Computed values

compound	space group	system	theory	remark	result
elemental silicon (Si)	Fd-3m	interstitial Ar at the perfect 60° dislocation, Burgers vector 1/2⟨110⟩, line along ⟨110⟩, glide plane (111), core structure: glide set, with a 5/7 ring and its core atoms paired along the line, one defect per 15.4 Å of line	r2SCAN	not checked against measurements	charge transition level ε(+1/0) in the bulk, relative to the VBM 0.21 eV; charge transition level ε(0/-1) in the bulk, relative to the VBM 0.75 eV
amorphous-phase HfAl2O5	-	reaction Al-O + H2 → Al-H + H-O of one molecule with one Al-O bond, at one 1.79 Å bond picked as typical, with the attacked Al bonded to 4 O, and the leaving O to 2 Al and 2 Hf at angles of 107°, 109° and 110° to the bond, with the molecule beside it, before it reacts	r2SCAN+rVV10	a learned potential made the glass; other bonds change too	net Bader charge of the aluminum atom under attack 2.49 e; Bader charge q(O) of the leaving atom -1.56 e; Bader charge on the attacking H atom of the molecule -0.18 e; AIM charge on the hydrogen atom being transferred 0.12 e
clean Al(111)	-	C atom (bonded to O and 2 C) of intact adsorbed hexafluoroacetylacetone (enol), coverage 0.91 × 10¹⁴ cm⁻²	r2SCAN on r2SCAN+rVV10 geometries	-	initial-state Bader charge of C (no core hole) 0.59 e; Bader charge of C with the core hole (hole charge included) -0.52 e; adsorbate's uptake of Bader electrons in response to core ionisation (overstates the charge transfer) 0.68
SiH3CH3 adsorbed on Si-terminated IrSi(011) (axes b < a < c) precovered with 8.9 CH3 per nm²	-	in-plane cell area 1.57 nm²	rev-vdW-DF2	the layer rearranges into a lower form than its reference	net charge of the adsorbed species by Bader analysis 0.00 e; change in work function due to adsorption 0.01 eV; ω_max of the adsorbate (harmonic) 3026 cm-1
Sb at the coincidence interface of Mo(110) with β-Si3N4(0001)	-	substituting on the most compressed Mo site, one solute atom per 1.05 nm², matched at 15:2 surface cells, rotated by 19.5°, Si3N4 strained by 3.6% and 1.5%	r2SCAN	not checked against measurements; an idealized interface, with no sites tried inside the Si3N4	energy change on moving the solute from a substitutional site in bulk Mo to the segregation site 0.48 eV
bare rutile GeO2(110)	-	etch step PF3(g) → F (on 1 Ge) + PF2 (on 1 O) (PF3 breaking its P-F bond), 1.07 nm² cell	r2SCAN+rVV10	sensitive to the slab's thickness	position of the slab's highest filled level prior to reaction, with the vacuum level set to zero -8.28 eV; position of the slab's lowest empty level prior to reaction, with the vacuum level set to zero -6.02 eV; μ⊥(TS) − μ⊥(initial surface) per cell, positive toward the vacuum 0.20 e Å
gaseous MoCl2(PMe3)2	-	name: dichlorobis(trimethylphosphine)molybdenum	binary-encounter-Bethe (BEB) theory on G0W0 levels//ωB97X-D3(BJ)	not checked against measurements; a ground state's spin is unsure	σ_ion (total, electron impact, 50 eV) 41.8 Å²; σ_ion (total, electron impact, 70 eV) 42.8 Å²; σ_ion (total, electron impact, 100 eV) 40.6 Å²; σ_ion (total, electron impact, 200 eV) 31.0 Å²; σ_ion (total, electron impact, 500 eV) 17.7 Å²; σ_ion (total, electron impact, 1000 eV) 10.6 Å²
reconstructed hydroxylated tetragonal SrTiO3(001), SrO-terminated, with OH bridging two Sr and lattice OH, after adsorbing 1.7 HCl per nm²	-	removal of one surface atom as H2O(g), surface area of 1.21 nm² per cell	RPBE//r2SCAN+rVV10	not checked against measurements; a rebuilt layer, which a real surface needn't reach; an upper bound	energy cost of removal at the easiest site found, with any ligands abstracted from the surface 0.48 eV
amorphous In-Ga-O with In:Ga = 1:2	-	Ga atom (bonded to 4 O; 2.42 Å from the defect) at interstitial H (charge +1; as a hydroxyl; nearest metals Ga at 2.4 Å, Ga at 2.4 Å, Ga at 3.0 Å, Ga at 3.1 Å and In at 3.4 Å)	r2SCAN	not checked against measurements; a learned potential made the glass; without the cell's charged background, about 0.2 eV higher per unit of positive charge; with the core hole its sign may differ	initial-state contribution to the Ga 1s binding energy shift from the average over Ga atoms in the defect-free film 0.53 eV; change in the atom's initial-state Ga 1s binding energy on introducing the defect 0.73 eV
CH2CHCH + O → CHCHCH + OH reaction with all species adsorbed on Pt(111)	-	-	harmonic transition-state theory on r2SCAN+rVV10//rev-vdW-DF2	the same calculation in rev-vdW-DF2 missed its lab check on barriers	base-10 logarithm of the per-site forward rate constant in s⁻¹ at 200 °C and unit coverages -1.0; base-10 logarithm of the per-site forward rate constant in s⁻¹ at 300 °C and unit coverages 1.5; base-10 logarithm of the per-site forward rate constant in s⁻¹ at 400 °C and unit coverages 3.3; common logarithm of the rate constant of the back reaction in s⁻¹ per site, at 300 °C and unit coverages 2.4
β-Si3N4(0001) with 6.0 Si–H bonds and 6.0 NH groups per nm²	-	one impact of a neutral 25 eV Ar atom, normally incident, aimed 0.10 Å from H at height 0.6 Å and 0.53 Å from N at depth 0.2 Å, substrate temperature 0 K, depths relative to the highest substrate atom, negative above it	r2SCAN molecular dynamics	one trajectory, not a mean	instantaneous penetration depth of the projectile at 42.2 fs -0.38 Å; instantaneous penetration depth of the projectile at 63.5 fs -0.02 Å; instantaneous penetration depth of the projectile at 101.6 fs -0.78 Å; instantaneous penetration depth of the projectile at 130.4 fs -1.86 Å; instantaneous penetration depth of the projectile at 143.7 fs -2.41 Å; instantaneous penetration depth of the projectile at 170.3 fs -3.55 Å
reaction Cu(CH3CH(CH2)CH3)* + H* → Cu* + CH3CH(CH3)CH3* on Al/Cu-terminated η2-CuAl(001) (axes b < c < a)	-	-	optB88-vdW//rev-vdW-DF2	the same calculation in rev-vdW-DF2 missed its lab check; a lower minimum lies just before the saddle	reaction barrier referenced to the separately adsorbed reactants 1.19 eV